Simulation summary

In-N bond breaking by H2O in the water-solvated In(OH)2(H2O)-NHIn(OH)2(H2O) cluster model of InN, +3 explicit H2O, pure H2O, hydrolysis by ωB97M-V/SMD//B3LYP-D4 (remark: this method missed its lab check; includes the metal's uptake of water; the metal may hold too few waters; forms with a further bridge, which can be much lower, were left out) → Gibbs energy of the reactant complex relative to the separated reactants (25 °C) -31.5 kJ/mol, Gibbs energy of the transition state relative to the separated reactants (In-N breaks, 25 °C) 27.0 kJ/mol, Gibbs energy of the product complex relative to the separated reactants (25 °C) -28.0 kJ/mol
single Co adatom on Co(0001) with the in-plane lattice compressed by 3% in both directions by RPBE (remark: not checked against measurements) → hopping diffusion barrier in the easiest direction 0.110 eV
SiO2, recoiling Si atom, α-quartz structure, bonded to 4 O, 180-atom cell at 0 K, kicked along [-0.76 1 -0.24 0.7], 9° from pointing at a bonded neighbour, on a line that passes 0.2 Å from the O atom 1.6 Å ahead, one trajectory after a recoil of 29.7 eV by r²SCAN molecular dynamics → distance of the struck atom from its site (at 3.94 fs) 0.52 Å, distance of the struck atom from its site (at 5.61 fs) 0.66 Å, distance of the struck atom from its site (at 7.4 fs) 0.74 Å, distance of the struck atom from its site (at 11.41 fs) 0.82 Å, distance of the struck atom from its site (at 16.92 fs) 0.86 Å, distance of the struck atom from its site (at 24.98 fs) 0.85 Å
gaseous SiH(NCO), name: hydrido(isocyanato)silicon by ωB97M-V//ωB97X-D3(BJ) (remark: not checked against measurements) → vertical ionization energy 9.14 eV, adiabatic ionization energy 8.79 eV, vertical electron affinity 0.90 eV, adiabatic electron affinity 1.09 eV, anion vertical detachment energy 1.23 eV
splitting of Zn(C2H5)F* into co-products ZnF* and C2H5* on the (111) face of iridium by rev-vdW-DF2 (remark: this method missed its lab check) → activation barrier from the adsorbed reactant 0.30 eV, energy of the transition state relative to the gas-phase reactant -1.03 eV
free pair of neutral chromium and lutetium atoms, lowest state found, E(AB) − E(A) − E(B) by scalar-relativistic MP2 (remark: not checked against measurements) → interaction energy (0.8 Å apart) 347.8 eV, interaction energy (0.9 Å apart) 197.0 eV, interaction energy (1 Å apart) 114.0 eV, interaction energy (1.1 Å apart) 66.57 eV, interaction energy (1.8 Å apart) 2.176 eV, interaction energy (2.2 Å apart) 0.578 eV
hexagonal La2O3 (P-3m1), interstitial F by HSE06 (remark: a lower state may be missing; this method missed its lab check) → lowest stable charge -1 e
a shorted capacitor of polar (Pca21) Hf0.5Zr0.5O2 (001) between Ti-ended TiN(111) electrodes, 8 cation planes thick, ordered alloy, at +2% biaxial strain, rock-salt TiN strained to fit the film, abrupt single-domain model, polarization counted from cubic fluorite, planes counted from the interface that the polarization points away from by r²SCAN+rVV10 (remark: not checked against measurements) → mean cation Bader charge in cation plane 7 2.61 e, mean cation Bader charge in cation plane 8 1.85 e
yttrium monosilicide (YSi) (Cmcm), Y–vacancy pair on the Si sublattice by RPBE + transition-state theory with r²SCAN vibrations (remark: the same calculation in r2SCAN missed its lab check on diffusion in compounds) → log10 of the defect's own diffusion coefficient in cm²/s at 300 °C (along a) -28.6
Si3N4 on the polar faces of Al0.25Ga0.75N, N vacancy (charge -1; 3.4 Å into the amorphous Si3N4 from the interface at the metal face (0001) of Al0.25Ga0.75N; nearest its centre are Si at 1.6 Å, Si at 1.7 Å and Si at 1.8 Å) in a stack by PBEsol on HSE06 geometries (remark: atoms' shifts narrowly missed their lab check; one small model of the interface) → initial-state N 1s binding-energy shift caused by the defect (one atom 2.8 Å from the defect's centre, the lower in value of 2 sorts there) -0.60 eV, initial-state N 1s binding-energy shift caused by the defect (one atom 2.8 Å from the defect's centre, the higher in value of 2 sorts there) -0.50 eV, initial-state N 1s binding-energy shift caused by the defect (one atom 3.0 Å from the defect's centre) -0.45 eV, initial-state N 1s binding-energy shift caused by the defect (one atom 3.1 Å from the defect's centre) -0.64 eV, initial-state N 1s binding-energy shift caused by the defect (one atom 3.2 Å from the defect's centre) -0.28 eV, initial-state Si 2p binding-energy shift caused by the defect (one atom 3.4 Å from the defect's centre, the lower in value of 2 sorts there) -0.43 eV
amorphous InGaZnO4, O atom (bonded to 1 In, 1 Ga and 2 Zn; 3.00 Å from the defect) at interstitial H (charge +1; as a hydroxyl; nearest metals Ga at 2.4 Å, Zn at 2.5 Å, In at 2.7 Å, Ga at 2.8 Å and In at 3.1 Å) by HSE06 on r²SCAN geometries (remark: such values missed their lab check; a learned potential made the glass; the sign means little, as η is near 1) → quadrupole coupling C_Q of ¹⁷O 1.42 MHz
amorphous InGaZnO_x (In/Ga/Zn molar ratio 3/1/2), O atom (bonded to 1 In and 2 Ga; 3.15 Å from the defect) at an O vacancy (charge +2; the missing O was bonded to 2 In, 1 Ga and 1 Zn; nearest metals In at 2.1 Å, In at 2.3 Å, Ga at 2.4 Å, Zn at 2.9 Å and Ga at 3.3 Å) by r²SCAN (remark: not checked against measurements; a learned potential made the glass; includes a lasting rearrangement of the glass; without the cell's charged background, about 0.2 eV higher per unit of positive charge; with the core hole its sign may differ) → initial-state O 1s binding-energy shift (relative to its element's mean in the defect-free film) 0.12 eV, initial-state O 1s binding-energy shift (relative to the same atom without the defect) 0.07 eV
the reaction SiBr(CH3)3* → Si(CH3)3* + Br* on W(110) by r²SCAN+rVV10//rev-vdW-DF2 (remark: not checked against measurements) → reaction energy (each species adsorbed separately) -1.99 eV
clean (100)-oriented TiN surface, WF6 adsorbed on a full inhibitor layer of butanethiol (bound by BuSH → C4H9S* + ½ H2; 5.6 per nm²), surface cell area 1.78 nm² by optB88-vdW//r²SCAN+rVV10 (remark: not checked against measurements; its electronic state is in doubt; the reference layer relaxed to a lower form) → molecular adsorption energy (negative if bound) -0.56 eV
Si3N4(10-10) (β phase, NH2: 4.5 nm⁻², NH: 4.5 nm⁻²), surface N atom (bonded to 2 H and Si, and to Hf of the adsorbate; donating an H bond to N; level with the adsorbate-free surface's top heavy atom) beside the adsorbed product of the step N-H* + Hf(NMe2)4 → N-Hf(NMe2)3* + HNMe2, θ = 0.76 nm⁻² by r²SCAN on r²SCAN+rVV10 geometries (remark: the product may have lower forms) → Bader charge of N (ground state) -1.69 e, Bader charge of N (with the core hole, counting its charge) -1.48 e
Zn4SeS3 (P-43m), Sb on Se's site, an ordered alloy by r²SCAN with HSE06 band edges (remark: a further charge may be stable; this method missed its lab check) → lowest stable charge -1 e
e + Mo(CO)(NO) → NO + Mo(CO)+ + 2e (dissociative ionization, gas phase) by PBE0-D3(BJ)//ωB97X-D3(BJ) (remark: not checked against measurements; a ground state's spin is unsure) → thermochemical threshold energy at 0 K 9.35 eV
clean InAs(110), reaction Be (adatom) + In (top layer) → Be (top layer) + In (adatom) (an adatom's exchange into the top layer), 1.57 nm² cell by transition-state theory on ωB97M-V//r²SCAN+rVV10 (remark: not checked against measurements) → log10 of the rate constant of crossing the barrier in s⁻¹ (400 °C) 9.2, log10 of the rate constant of crossing the barrier in s⁻¹ (550 °C) 9.8, log10 of the rate constant of crossing the barrier in s⁻¹ (700 °C) 10.3
a free-standing (100) film of 2 cation layers cut from cubic (Fm-3m) HfO2, bare, held to its symmetry by one-shot HSE06 on r²SCAN+rVV10 orbitals and geometries (remark: not checked against measurements; keeps its phase only while its symmetry is held; the k-mesh can miss a band edge) → ionisation energy (mean of both faces) 8.10 eV, electron affinity (mean of both faces) 5.80 eV, calculated band gap (counting any surface states) 2.31 eV
amorphous InGaZnO_x (In/Ga/Zn molar ratio 4/1/1), O atom (bonded to 4 In at 2.10 to 2.40 Å), pristine, quenched model 3 by LAK on r²SCAN geometries (remark: such values missed their lab check; a learned potential made the glass; the sign means little, as η is near 1) → quadrupole coupling C_Q of ¹⁷O -2.82 MHz
NiAl(110) (clean surface), Mo atom (in C5MoO5; bonded to 5 C, and to 2 Ni and 2 Al of the surface) of reacted Mo(CO)6 (split into C5MoO5 (on Al and Ni) and CO (on Ni)), θ = 1.08 nm⁻² by r²SCAN+rVV10 (remark: other products may be lower) → height above the adsorbate-free surface's top heavy atom 2.4 Å
gas-phase reaction Si(CH3)3(NHSi(CH3)3) + SiF(OH)(OSiH3)2 → Si(CH3)3(OSiF(OSiH3)2) + Si(CH3)3(NH2), second reactant: a molecular model of a silanol beside a fluoride; surface modeled: silica by ωB97X-D3(BJ) → reaction entropy at 298 K and 1 bar -9.6 J/(mol K), zero-point contribution to the reaction enthalpy 1.9 kJ/mol
amorphous ternary oxide containing indium and gallium in a mole ratio of 1 to 5, O atom (bonded to 3 Ga; 3.00 Å from the defect) at an O vacancy (charge +2; the missing O was bonded to 1 In and 3 Ga; nearest metals In at 2.0 Å, Ga at 2.2 Å, Ga at 2.4 Å, Ga at 2.8 Å and Ga at 3.3 Å) by r²SCAN (remark: not checked against measurements; a learned potential made the glass; includes a lasting rearrangement of the glass; without the cell's charged background, about 0.2 eV higher per unit of positive charge; with the core hole its sign may differ) → initial-state O 1s binding-energy shift (relative to its element's mean in the defect-free film) 0.52 eV, initial-state O 1s binding-energy shift (relative to the same atom without the defect) 0.41 eV
diamond-cubic Ge (Fd-3m), Si on Ge's site next to interstitial H, at the measured lattice, charge -1, C3v symmetry, local vibrational mode: the 2nd highest of 3, a bend or wag of H across its bond to Si, 2-fold degenerate by RPBE (remark: the cell may be too small) → harmonic wavenumber (64-site cell, one k-point) 785 cm-1